Calculated properties

DFT-PBEsol predicts that Al3Cu2Co2 (C2/m) has a mean atomic volume of 12 A^3/atom.